Simulation summary

Q: What does transition-state theory on rev-vdW-DF2//r²SCAN+rVV10 give for the reaction HfCl4 → HfCl3* + Cl* at a full inhibitor layer of butanethiol (bound by BuSH → C4H9S* + ½ H2; 5.9 per nm²) on clean (100) facet of Cu (supercell area 1.01 nm², p_gas = 10 Pa) (remark: not checked against measurements; an inhibitor lifts off the surface, over an unknown barrier; includes a rearrangement of the surface; the inhibitors move aside, over an unknown barrier; with estimated vibrations)?
A: The base-10 logarithm of the unimolecular rate constant from the adsorbed state in s⁻¹ at 250 °C is -5.2.

Q: What does transition-state theory on optB88-vdW//r²SCAN+rVV10 give for bis(ethylcyclopentadienyl)ruthenium adsorbed on a full inhibitor layer of imidazole (bound by imidazole → C3H3N2* + ½ H2; 4.4 per nm²) on clean (0001) facet of Ru (simulation cell cross-section 1.57 nm²) (remark: not checked against measurements; with estimated vibrations)?
A: The log10 k_des (k_des in s⁻¹) for desorption of the intact molecule at 150 °C is 8.2, the log10 k_des (k_des in s⁻¹) for desorption of the intact molecule at 250 °C is 10.1 and the log10 k_des (k_des in s⁻¹) for desorption of the intact molecule at 350 °C is 11.4.

Task: estimate the HSE06-D3(BJ)//r²SCAN+rVV10 result for the reaction O-H* + Si3H8 → O-SiH(SiH3)2* + H2 on amorphous Al₂O₃ with 7.2 OH per 100 Å² of surface (simulation cell cross-section 1.11 nm²) (remark: r2SCAN+rVV10 missed its lab check on barriers; a higher saddle may lie on the way; an unconfirmed saddle; includes a surface proton's move; one patch of a glass that a learned potential made; other bonds change too; the slab has a lower form).
Answer: reaction barrier from the adsorbed state 1.24 eV

Task: estimate the transition-state theory on optB88-vdW//r²SCAN+rVV10 result for the reaction Ru(tmm)(CO)3 → Ru(tmm)(CO)3* (between the inhibitors; Ru(tmm)(CO)3 = tricarbonyl(trimethylenemethane)ruthenium) at a full inhibitor layer of (dimethylamino)trimethylsilane (bound by SiMe3(NMe2) → SiC5H14N* + ½ H2; 2.0 per nm²) on clean (110) facet of Mo (supercell area 1.54 nm², p_gas = 10 Pa) (remark: not checked against measurements; from a constrained structure, not a true saddle; the inhibitors move aside, over an unknown barrier; the top may be a constrained point on the way into the layer; with estimated vibrations).
Answer: base-10 logarithm of the reverse rate coefficient in s⁻¹ at 250 °C -28.2 and log10 of the fraction of impinging molecules that react at 250 °C -7.4

Q: What does r²SCAN+rVV10 give for the reaction Hf(NMe2)4 → C8H23HfN4* + H* (by C-H scission; Hf(NMe2)4 = tetrakis(dimethylamido)hafnium) at a full inhibitor layer of (dimethylamino)dimethyl(3,3,3-trifluoropropyl)silane (bound by SiMe2(C2H4CF3)(NMe2) → SiC6H13NF3* + CH3*; 1.3 per nm²) on clean (110) facet of W (simulation cell cross-section 1.48 nm²) (remark: an unconfirmed saddle; the inhibitors move aside, over an unknown barrier)?
A: The r‡(C–H) for the reacting atoms is 1.71 Å, the r‡(H–W) for the reacting atoms is 1.90 Å and the r‡(C–W) for the reacting atoms is 3.04 Å.

Task: estimate the HSE06-D3(BJ)//r²SCAN+rVV10 result for the reaction Cl* + HfCp(NMe2)3 → NMe2* + Hf(C5H5)Cl(NMe2)2 (HfCp(NMe2)3 = (cyclopentadienyl)tris(dimethylamido)hafnium) on chlorinated monoclinic HfO₂(-111) surface with 2.3 terminal and 6.9 bridging Cl atoms per nm² (simulation cell cross-section 1.31 nm²) (remark: not checked against measurements; includes the strain of a crowded layer).
Answer: adsorbed-product state energy with respect to the isolated reactants -0.89 eV, ΔEr for non-interacting reactants going to non-interacting products 0.02 eV and gaseous product desorption energy 0.91 eV

Q: What does transition-state theory on r²SCAN+rVV10 give for the reaction O-H* + MoCl5 → O-MoCl4* + HCl on GaN(0001) fully covered by OH and H₂O in a 3:1 ratio, one per top Ga site (supercell area 1.05 nm², p_gas = 10 Pa) (remark: this method missed its lab check on sticking probabilities; a higher saddle may lie on the way; a lower, reacted state exists; includes a surface proton's move; other bonds change too; the polar slab has an unscreened field; the slab has a lower form)?
A: The Arrhenius activation energy referenced to the adsorbed state at 250 °C is 1.13 eV, the log10 of the first-order pre-exponential factor for reaction of the adsorbed species in s⁻¹ at 250 °C is 12.5 and the base-10 logarithm of the unimolecular rate constant from the adsorbed state in s⁻¹ at 250 °C is 1.6.

Q: What does rev-vdW-DF2//r²SCAN+rVV10 give for the reaction Cl* + Si3H8 → SiH3* + SiH2(SiH3)Cl on dimerized (100) face of Si₀.₅Ge₀.₅ (2×1 reconstruction, every dimer atom singly Cl-terminated) (simulation cell cross-section 1.22 nm²) (remark: r2SCAN+rVV10 missed its lab check on barriers; a lower path may exist; one random arrangement of the alloy)?
A: The reaction barrier from the adsorbed state is 1.72 eV and the ETS relative to the separated reactants is 1.41 eV.

Task: estimate the transition-state theory on ωB97M-V//r²SCAN+rVV10 result for H2O adsorbed on a full inhibitor layer of butyltrihydroxysilane (bound by Si(nBu)(OH)3 + NH2* → SiC4H11O3* + NH3; 3.4 per nm²) on amorphous Si3N4 with 4.3 NH2 and 4.3 NH per nm² (1.16 nm² cell) (remark: r2SCAN+rVV10 missed its lab check on layers' densities and losses; one patch of a glass that a learned potential made; the slab has a lower form).
Answer: Arrhenius E_des for intact molecular desorption at 250 °C 0.37 eV, log10 k_des (k_des in s⁻¹) for desorption of the intact molecule at 150 °C 12.1 and log10 k_des (k_des in s⁻¹) for desorption of the intact molecule at 250 °C 12.9

Q: What does transition-state theory on ωB97M-V//r²SCAN+rVV10 give for the reaction O-H* + Mn(iPr-amd)2 → O-Mn(iPr-amd)* + HiPr-amd (Mn(iPr-amd)2 = bis(N,N'-diisopropylacetamidinato)manganese) at a full inhibitor layer of (dimethylamino)trimethylsilane (bound by SiMe3(NMe2) + H* → SiC3H9* + C2H7N; 0.7 per nm²) on methylated a-SiO₂ (SiOCH model) with 2.8 Si-CH₃ and 1.4 OH per nm² (supercell area 1.45 nm², p_gas = 10 Pa) (remark: not checked against measurements; one patch of a glass that a learned potential made; the slab may have a lower form; with estimated vibrations)?
A: The −kB d ln k_des/d(1/T) of the gaseous product at 250 °C is 1.86 eV and the log10 of the rate coefficient for desorption of the gaseous product in s⁻¹ at 250 °C is 1.9.

Task: estimate the optB88-vdW//r²SCAN+rVV10 result for the reaction Mo(CO)6 → Mo(CO)5* + CO* on bare NiSi(010), in the setting Pnma, whose b is the shortest axis (1.13 nm² cell) (remark: not checked against measurements; the slab has a lower form).
Answer: adsorbed-product state energy with respect to the isolated reactants -1.77 eV

Task: estimate the r²SCAN+rVV10 result for the reaction C4H4N* + H2 → pyrrole + H* at a full inhibitor layer of pyrrole (bound by pyrrole → C4H4N* + ½ H2; 3.9 per nm²) on TiN(100) (clean surface) (simulation cell cross-section 1.78 nm²) (remark: this method missed its lab check on layers' densities and losses; a lower path may exist).
Answer: ETS relative to the separated reactants 0.74 eV

Q: What does HSE06-D3(BJ)//r²SCAN+rVV10 give for bis(tert-butylimido)bis(dimethylamido)molybdenum adsorbed on native cobalt oxide, modelled as wurtzite CoO(0001) with 5.7 bridging OH/nm² (simulation cell cross-section 1.40 nm²) (remark: not checked against measurements)?
A: The molecular adsorption energy (negative if bound) is -1.63 eV.

Task: estimate the transition-state theory on r²SCAN+rVV10 result for the reaction O-H* + MoCl5 → O-MoCl4* + HCl at a full inhibitor layer of bis(dimethylamino)dimethylsilane (bound by SiMe2(NMe2)2 + H* → SiC4H12N* + C2H7N; 2.0 per nm²), less one molecule per cell, on amorphous MoO3 with 4.1 OH per nm² (a model of molybdenum's native oxide) (1.46 nm² cell, gas at 10 Pa) (remark: not checked against measurements; from a constrained structure, not a true saddle; one patch of a glass that a learned potential made; the reference layer relaxed to a lower form; the top may be a constrained point on the way into the layer; with estimated vibrations).
Answer: common logarithm of the net per-site reaction rate in s⁻¹ at 250 °C, competition from other reactions ignored 4.1, common logarithm of the net per-site reaction rate in s⁻¹ at 400 °C, competition from other reactions ignored 4.1 and common logarithm of the net per-site reaction rate in s⁻¹ at 550 °C, competition from other reactions ignored 4.0

Q: What does transition-state theory on rev-vdW-DF2//r²SCAN+rVV10 give for the reaction C5H7O2* + H2O → Hacac + OH* at a full inhibitor layer of acetylacetone (enol) (bound by Hacac → C5H7O2* + ½ H2; 2.4 per nm²) on clean (111) facet of Pt (supercell area 1.67 nm², p_gas = 10 Pa) (remark: r2SCAN+rVV10 missed its lab check on layers' densities and losses; a higher saddle may lie on the way; other bonds change too)?
A: The base-10 logarithm of the reverse rate coefficient in s⁻¹ at 250 °C is 5.7.

Q: What does transition-state theory on rev-vdW-DF2//r²SCAN+rVV10 give for the reaction Mo(NtBu)2(NMe2)* + H2 → MoH(NtBu)(NHtBu)(NMe2)* on amorphous WO3 with 4.1 OH per nm² (a model of tungsten's native oxide), carrying the product of O-H* + Mo(NtBu)2(NMe2)2 → O-Mo(NtBu)2(NMe2)* + HNMe2 (supercell area 1.46 nm², p_gas = 10 Pa) (remark: not checked against measurements; one patch of a glass that a learned potential made; the precursor's own reaction is doubtful; with estimated vibrations)?
A: The base-10 logarithm of the unimolecular rate constant from the adsorbed state in s⁻¹ at 250 °C is -4.3.

Task: estimate the transition-state theory on r²SCAN+rVV10 result for HfCl4 adsorbed on a full inhibitor layer of pyridine (bound by pyridine → C5H4N* + H*; 3.8 per nm²), less one molecule per cell, on clean C54-TiSi₂(001) surface (simulation cell cross-section 1.57 nm²) (remark: not checked against measurements; the slab has a lower form; with estimated vibrations).
Answer: Arrhenius E_des for intact molecular desorption at 250 °C 1.83 eV, log10 k_des (k_des in s⁻¹) for desorption of the intact molecule at 150 °C -4.2, log10 k_des (k_des in s⁻¹) for desorption of the intact molecule at 250 °C 0.0 and log10 k_des (k_des in s⁻¹) for desorption of the intact molecule at 350 °C 2.8

Q: What does transition-state theory on HSE06-D3(BJ)//r²SCAN+rVV10 give for the reaction Ru(chd)(CO)2* + H2 → Ru(chd)(CO)(H2)* + CO on hydroxylated monoclinic ZrO2(-111), with 4.5 bridging OH per nm², carrying the product of Ru(chd)(CO)3 → Ru(chd)(CO)2* + CO (supercell area 1.33 nm², p_gas = 10 Pa) (remark: not checked against measurements)?
A: The base-10 logarithm of the unimolecular rate constant from the adsorbed state in s⁻¹ at 250 °C is -0.8.

Task: estimate the optB88-vdW//r²SCAN+rVV10 result for tricarbonyl(trimethylenemethane)ruthenium adsorbed on (0001)-oriented hexagonal La₂O₃ with a hydroxyl-terminated surface carrying 10.0 OH sites per nm² (simulation cell cross-section 1.20 nm²) (remark: not checked against measurements; includes a rearrangement of the surface; the slab has a lower form; the surface has many forms, and lower ones may exist).
Answer: molecular adsorption energy (negative if bound) -0.80 eV

Q: What does r²SCAN+rVV10 give for the reaction Co(CO)3(NO) → O* + C3CoNO3* on clean (0001) facet of Co (simulation cell cross-section 0.84 nm²) (remark: not checked against measurements)?
A: The reaction energy from the separated reactants to the adsorbed products, with the surface annealed is -4.52 eV.